Simulation summary

## hexagonal Ta₂NbN₃ [P6̄, no. 174], +2% (101̄0) biaxial strain
PBE results
remark: doubtful: the average over energy may be far from the value at the Fermi level itself, and can even change the other way
density of states within about 0.2 eV of the Fermi level: 0.114 states/eV per atom